We ran GFN1-xTB (tight binding) on Ge$_{3}$Si$_{7}$ (Imm2, No. 44) (at 4 GPa) and found that its V/N is 21.7 Å^3/atom. We ran SevenNet-0 (machine-learned potential) on LiMg$_{2}$Mn$_{3}$O$_{8}$ (R3m, No. 160) and found that its V/N is 10.7 Å^3/atom. We ran DFT (PBE) on SnGeC$_{14}$ (P-4m2, No. 115) (+1% biaxial strain in the (001) plane) and found that its lattice parameter a is 5.633 Å, its cell parameter along the c axis is 3.929 Å, its theoretical density is 4.788 g cm⁻³, its average nearest-neighbor distance is 1.679 Å, its shortest Sn–X distance (X in the first shell) is 1.955 Å and its d$_{max}$ from Sn to its first coordination shell is 1.955 Å. We ran r2SCAN meta-GGA on Mo$_{3}$Pt (Pm-3m, No. 221) and found that its formation energy is -0.08 eV atom⁻¹.